DFT results

HSE06 predicts that a Si vacancy with added 2 H near the interface of HfO2/SiO2 on Si(001) (in the silicon, 3.0 Å away from interface 1 with SiO2, top (001) face) (remark: one site in one model; this method missed its lab check) has an a_iso (29Si, atom with the most spin, q = -1) of -413.7 MHz.
LAK ΔSCF on r2SCAN geometries predicts that an O atom (neighbours Ga at 1.85 Å (which has 4 O), Zn at 1.87 Å (4 O), Zn at 1.95 Å (4 O); 3.83 Å from the defect) at an O vacancy with one H 4.1 Å away (charge -1; as H on metal; the missing O was bonded to 2 Ga and 1 Zn; the metals nearest to the vacant site are Zn at 1.3 Å, Ga at 1.4 Å, Ga at 2.5 Å, Ga at 3.3 Å and Ga at 3.7 Å) in amorphous Ga-Zn oxide (Ga:Zn = 2:1) (remark: not checked against measurements; a learned potential made the glass; metals trap two of the electrons; includes a lasting rearrangement of the glass; without the cell's charged background, about 0.2 eV higher per unit of positive charge) has an O 1s core-level binding energy shift relative to the O average in the defect-free film of -0.90 eV.
r2SCAN on HSE06 geometries gives the Ge-Zr pair (Ge_Si–Zr_Si) in alpha-quartz silicon dioxide (space group P3_221, No. 154) (charge -1, spin 1/2, about C1 symmetry, nucleus: O with 1 Ge at 1.80 Å and 1 Zr at 1.92 Å, 1.8 Å from the atom with the most spin) (remark: a lower, rearranged state exists; in a test radical the isotropic part was over 25% off the all-electron value) an isotropic ¹⁷O HFCC of -11.4 MHz and an anisotropic part b of the ¹⁷O hyperfine interaction (A∥ = a_iso + 2b) of -4.29 MHz.
DD-PBE0 on HSE06 geometries predicts that the C-Lu pair (C_O–Lu_Hf) in monoclinic hafnia (q = +2, S = 1/2, 3-fold coordinated O site with a mean Hf–O distance of 2.08 Å, approximate C1 symmetry) has an integrated spin density summed over all C sites of 0.54 electrons, an integrated spin density summed over all Hf sites of 0.17 electrons, an integrated spin density summed over all Lu sites of 0.00 electrons and an integrated spin density summed over all O sites of 0.29 electrons.
PBEsol ΔSCF on r2SCAN+rVV10 geometries predicts that a Cl atom (in BCl2; bonded to B; one of 2 alike) of reacted BCl3 (split into BCl2 (on Si) and Cl (on Si)) on adsorbate-free Si(111) (2×2) surface with adatoms and rest atoms (0.65 nm⁻² coverage) (remark: its lab check passed, but had no case like this; the real surface's full reconstruction is left out; other products may be lower; less sure, as electrons probably drifted into a level that the hole pulls down) has a Cl 2p3/2 binding energy (referenced to the vacuum level of the adsorbate-free surface, calibrated to one measured line) of 204.58 eV.
r2SCAN gives an In atom (bonded to 5 O; to 6 O without the defect; 3.66 Å from the defect) at interstitial H (charge -1; as a hydroxyl; nearest metals In at 2.5 Å, In at 2.6 Å, In at 2.8 Å, In at 2.9 Å and In at 3.3 Å) in In2O3 in the amorphous phase (remark: such values missed their lab check, which had only other elements; a learned potential made the glass; it may ionize in a larger cell; metals trap two of the electrons, and in HSE06 such forms are almost never as stable as charge +1; the sign means little, as η is near 1) a ¹¹⁵In quadrupolar coupling constant C_Q of 201 MHz and a η (EFG) of 0.96.
transition-state theory on RPBE//r2SCAN+rVV10 gives the etch step (*N)2(*NH)SiH + HCl(g) → (*N)2(*NH)SiCl + H2(g) (HCl replacing H) on β-Si3N4(0001) with 6.0 Si-H and 6.0 NH per nm² (computational cell spanning 1.50 nm² in the surface plane) (remark: r2SCAN+rVV10 missed its lab check on barriers) a log10 of the elementary-step rate per free surface site in s⁻¹ from the gas at p = 1 Torr and T = 25 °C of -23.4, a log10 of the elementary-step rate per free surface site in s⁻¹ from the gas at p = 1 Torr and T = 250 °C of -12.1 and a log10 of the elementary-step rate per free surface site in s⁻¹ from the gas at p = 1 Torr and T = 600 °C of -6.0.
r2SCAN ΔSCF on r2SCAN+rVV10 geometries predicts that an N atom (in C16H40N4Ta, which has no bond to the surface; bonded to 2 C and Ta; one of 2 alike) of reacted Ta(NtBu)(NEt2)3 (turned into C16H40N4Ta (with H from the slab, with no bond to the surface)) on Ru(0001) surface with a monolayer of hydrogen adsorbed at fcc hollow sites (0.63 nm⁻² coverage) (remark: not checked against measurements; other products may be lower; the hole is probably overscreened in this small cell; a charge-transfer final state, so the main line may lie higher) has a core-level N 1s binding-energy shift (relative to N bonded to 2 C and Ta in gaseous Ta(NtBu)(NEt2)3, after adding the adsorbate-free surface's work function) of 0.99 eV and a final-state (screening) part of the N 1s shift (relative to N bonded to 2 C and Ta in gaseous Ta(NtBu)(NEt2)3, after adding the adsorbate-free surface's work function) of -1.24 eV.
r2SCAN gives a Ga atom (bonded to 5 O; 3.44 Å from the defect) at interstitial H (charge +1; as a hydroxyl; nearest metals Zn at 2.5 Å, In at 2.7 Å, Zn at 2.7 Å, In at 2.8 Å and Ga at 3.1 Å) in a-InGaZnO (In:Ga:Zn = 2:3:1) (remark: such values missed their lab check; a learned potential made the glass; includes a lasting rearrangement of the glass; the sign means little, as η is near 1) a nuclear quadrupole coupling constant C_Q of ⁷¹Ga of -17.1 MHz and a η (EFG) of 0.94.
PBEsol on r2SCAN geometries predicts that an extra silver atom in amorphous SiO2 with an OH content of one group per six Si atoms (in charge state +1, mean value across supercells) (remark: not checked against measurements; the glass is a bond-switching model) has an E_m for migration 10 Å away from the lowest-energy site of 0.57 eV.
collision-limit rate theory on PW6B95-D3(BJ)//ωB97X-D3(BJ) predicts that the gas-phase protolysis WOF4 + CH3C(O)OH → WO(CH3C(O)O)F3 + HF (remark: the same calculation in ωB97M-V missed its lab check on rates; no saddle was found, and the real rate may be far lower; a second search found a slower path, over a saddle) has a log10 of the upper-bound bimolecular rate constant in cm³/(molecule·s) at 100 °C (high-pressure limit) of -11.1, a log10 of the upper-bound bimolecular rate constant in cm³/(molecule·s) at 200 °C (high-pressure limit) of -11.0, a log10 of the upper-bound bimolecular rate constant in cm³/(molecule·s) at 300 °C (high-pressure limit) of -10.9 and a log10 of the upper-bound bimolecular rate constant in cm³/(molecule·s) at 400 °C (high-pressure limit) of -10.8.
r2SCAN+rVV10 predicts that an O atom (in a molecule with no bond to the surface; bonded to C and Si; accepting 2 H bonds from O) of intact adsorbed SiMe3(OMe) on hydroxylated (0001) surface of α-Al2O3 with a bridging OH density of 15.3 nm⁻² (0.73 nm⁻² coverage) has a r(O-C) of 1.43 angstrom, a r(O-Si) of 1.67 angstrom, a closest H···acceptor contact distance in hydrogen bonds received from O–H groups of 1.95 angstrom and a vertical position with respect to the top non-H surface atom prior to adsorption of 2.6 angstrom.
r2SCAN+rVV10 predicts that an S vacancy with 2 H atoms added near the interface between amorphous SiO2 and monolayer MoS2 (1.5 Å inside the MoS2 monolayer, measured from interface 1) (remark: one site in one model; a broken-symmetry spin state; not checked against measurements) has a binding energy (positive if bound) relative to 2 separate atoms of interstitial H 0.4 Å into the monolayer MoS2 (Fermi level at the CBM of monolayer MoS2) of 3.07 eV.
HSE06 gives Ga on Zr's site next to Ti on Zr's site in monoclinic ZrO2 (space group P21/c) (charge 0, spin 1/2, about C1 symmetry, nucleus: O with 1 Ti at 2.08 Å and 3 Zr at 2.19 to 2.38 Å, 2.47 Å from the atom with the most spin) (remark: a lower, rearranged state exists) an isotropic ¹⁷O HFCC of -22.0 MHz, an anisotropic part b of the ¹⁷O hyperfine interaction (A∥ = a_iso + 2b) of -12.3 MHz, a Voronoi spin population of the atom of 0.070 electrons, a local s-channel spin population (PAW-sphere projection) of 0.003 electrons and a l = 1 component of the spin population in the atom's PAW sphere of 0.063 electrons.
HSE06 gives the C-Cl pair (C_Si–Cl_C) in 4H-silicon carbide (h site of C, k site of Si, net magnetization 0 μB in the +3 charge state and 1 μB in the +2 charge state, +2 charge state in a metastable structure) (remark: such values missed their lab check) a reorganization energy in charge state +3, from the optimized geometry of charge state +2 of 0.39 eV, a mean number of phonons emitted (Huang–Rhys factor) on relaxing in charge state +3 from the charge +2 geometry of 4.7, an effective vibrational quantum ħΩ at charge +3 along the generalized coordinate Q between charge states +3 and +2 of 76 meV, a reorganization energy in charge state +2, from the optimized geometry of charge state +3 of 0.36 eV, a mean number of phonons emitted (Huang–Rhys factor) on relaxing in charge state +2 from the charge +3 geometry of 4.5 and an effective vibrational quantum ħΩ at charge +2 along the generalized coordinate Q between charge states +3 and +2 of 72 meV.
r2SCAN gives the Zr-H pair (Zr_Ga–H_i) in beta-gallium(III) oxide (space group C2/m, No. 12) (charge 0, at a 6-fold site of Ga, Cs symmetry, local vibrational mode: the highest of 3) a kinetic energy distribution (KED) fraction for the H atom in the defect of 0.95, a KE(O)/KE(mode) for O at 2.15 Å from defect H (higher ratio of 2 such atoms) of 0.02 and a fractional contribution to the mode's kinetic energy from the smaller contributor of 2 oxygen atoms 2.15 Å from the defect's hydrogen of 0.02.
r2SCAN+rVV10 on r2SCAN geometries gives interstitially incorporated Ir in amorphous La2O3 (charge state +2, E_F at midgap, averaged over the lowest-energy site of each cell) (remark: not checked against measurements; a learned potential made the glass; the glass settled further in some cells) a solution energy relative to bulk Ir of 1.44 eV and an insertion energy relative to an isolated Ir atom of -6.14 eV.
optB88-vdW//rev-vdW-DF2 predicts that the reaction CH3CH2OH* → CH2CH2OH* + H* on Mo(110) precovered with 1.7 PhEt per nm² (1.75 nm² cell, PhEt: ethylbenzene) (remark: not checked against measurements; the search may have missed a lower arrangement of the layer) has a reaction energy at infinite separation of the adsorbed species of -0.39 eV.
HSE06 on r2SCAN geometries predicts that an O atom (neighbours Zn at 2.18 Å (which has 5 O), In at 2.18 Å (5 O), In at 2.19 Å (6 O), In at 2.41 Å (5 O); 3.36 Å from the defect) at an O vacancy with one H 2.8 Å away (charge -1; as H on metal; the missing O was bonded to 3 In and 1 Ga; the metals nearest to the vacant site are Ga at 1.4 Å, In at 2.0 Å, In at 2.5 Å, In at 3.6 Å and Ga at 3.9 Å) in amorphous In-Ga-Zn oxide (In:Ga:Zn = 3:1:1) (remark: such values missed their lab check; a learned potential made the glass; metals trap two of the electrons, and in HSE06 such forms are almost never as stable as charge +1) has a ¹⁷O C_Q of -3.10 MHz and a η (EFG) of 0.26.
rev-vdW-DF2 gives MoO2Br2 adsorbed on tetragonal MoSi2(110) with mixed Mo/Si termination (remark: this method missed its lab check on binding energies) a harmonic Gibbs free energy of adsorption at 10 Pa and 200 °C of -2.49 eV, a harmonic Gibbs free energy of adsorption at 10 Pa and 300 °C of -2.20 eV and a harmonic Gibbs free energy of adsorption at 10 Pa and 400 °C of -1.91 eV.
r2SCAN+rVV10//rev-vdW-DF2 gives CH3C(O)CHCCH2* on Al/Cu-terminated η2-CuAl(001), Miller indices in the b < c < a setting (remark: the same calculation in rev-vdW-DF2 missed its lab check) a binding energy to the surface (negative if bound) of -3.46 eV and a formation energy w.r.t. CH4(g) + H2O(g) + H2(g) of 4.66 eV.
optB88-vdW//rev-vdW-DF2 gives the reaction Ir(CH2CHCHCH2)(Cp)* → Ir(Cp)* + CH2CHCHCH2* on Ir(211) precovered with 7.7 CO per nm² (1.82 nm² of surface per periodic cell) (remark: the same calculation in rev-vdW-DF2 missed its lab check on clean surfaces' barriers; the saddle has no imaginary mode on a rigid slab) a reaction barrier measured from the adsorbed reactant of 0.29 eV, a TS energy vs. gas-phase reactant of -2.66 eV and an E_TS(covered) − E_TS(clean), both relative to the gas phase of 1.46 eV.
ωB97X-D3(BJ) gives the product complex (PC) for the silylation MoOCl3(g) + SiH2Cl2(g) → MoO(SiHCl2)Cl2(g) + HCl(g) (doublet state) a H-Cl bond distance (bond that forms during the reaction) of 1.29 angstrom and a MBO(H–Cl) for the bond formed during the reaction of 0.93.
HSE06 predicts that a C dangling bond (three Si back bonds) near the interface of SiO2 with the polar faces of 4H-SiC (0.8 Å into the 4H-SiC from interface 2, the C face, (000-1), of 4H-SiC against SiO2, total charge 0, reaction: C-H + HCl → C-Cl + H2) (remark: one path at one site in one model; the reactants have a lower arrangement; the products have a lower arrangement; not checked against measurements) has an energy of reaction (final minus initial state) of 4.40 eV.
HSE06 on r2SCAN geometries gives an O atom (bonded to 1 In and 3 Zn; 3.75 Å from the defect) at an O vacancy (charge +2; the missing O was bonded to 1 In and 3 Zn; nearest metals Zn at 2.5 Å, In at 2.8 Å, Zn at 2.9 Å, Zn at 3.0 Å and Zn at 3.1 Å) in amorphous In-Zn oxide (In:Zn = 1:2) (remark: such values missed their lab check; a learned potential made the glass) a ¹⁷O C_Q of -2.14 MHz.
HSE06 gives B on Mg's site next to B on Mg's site in MgO (space group Fm-3m) (charge +1, spin 1/2, about C2 symmetry, nucleus: Mg with 6 O at 2.00 to 2.15 Å and 1 B at 2.43 Å, 2.43 Å from the atom with the most spin, mean of 2 alike) (remark: this charge is never the stable one; the isotropic part lacks core polarization) an isotropic part of the ²⁵Mg hyperfine tensor of -1.05 MHz and a ²⁵Mg axial hyperfine parameter b (A∥ = a + 2b) of -0.16 MHz.
HSE06 on r2SCAN geometries predicts that an O atom (bonded to 2 In and 1 Ga; 3.07 Å from the defect) at interstitial H (charge +1; as a hydroxyl; nearest metals Ga at 2.4 Å, In at 2.6 Å, In at 2.6 Å, In at 2.7 Å and In at 2.9 Å) in amorphous In-Ga-O with In:Ga = 1:1 (remark: such values missed their lab check; a learned potential made the glass) has a ¹⁷O C_Q of 5.94 MHz.
HSE06 gives interstitial H near the interface of Al2SiO5 on GaN(0001) (3.9 Å into the GaN from interface 1, the Ga face, (0001), of GaN against Al2SiO5, bonded to 1 N at charge +1, bonded to 3 Ga at charge -1) (remark: one site in one model; its depth differs with its charge; this method missed its lab check; includes rebonding) a ΔQ (+1/-1) of 7.4 amu^½ Å.
PBE0-D3(BJ)//ωB97X-D3(BJ) gives SnCl4 + CH3SH → Sn(CH3S)Cl3 + HCl (gas-phase protonolysis) (remark: the same calculation in ωB97M-V missed its lab check on activation energies) an activation enthalpy ΔH‡ at 298 K for the singlet pathway from isolated reactants of 32.0 kJ/mol.
r2SCAN ΔSCF on r2SCAN+rVV10 geometries predicts that a C atom (bonded to 3 H and N; one of 8 alike) of intact adsorbed Zr(NMe2)4 on clean TiN(100) surface (0.86 nm⁻² coverage) (remark: not checked against measurements; the hole is probably overscreened in this small cell) has a core-level C 1s binding-energy shift (relative to C bonded to 3 H and N in gaseous Zr(NMe2)4, a mean over 8 such atoms, after adding the adsorbate-free surface's work function) of -1.52 eV and a final-state (screening) part of the C 1s shift (relative to C bonded to 3 H and N in gaseous Zr(NMe2)4, a mean over 8 such atoms, after adding the adsorbate-free surface's work function) of -1.92 eV.
r2SCAN gives the Li-Mg pair (Li_Ga–Mg_Ga) in gallium(III) nitride (GaN) (charge -1, C1 but nearly Cs symmetry, local vibrational mode: the 5th highest of 5, in a phonon gap) (remark: its lab check passed, but had no case like this; a nearby empty level may soften the modes too much) an ω_harm of 365 1/cm and a harmonic frequency with ⁶Li replacing ⁷Li at the defect's Li site of 378 1/cm.
RPBE on r2SCAN geometries predicts that Mn incorporated on the N sublattice (Mn_N) in tantalum mononitride (TaN) (space group P-6m2, No. 187) (remark: not checked against measurements) has a heat of solution of manganese (references: bulk Mn, N2) of 7.10 eV.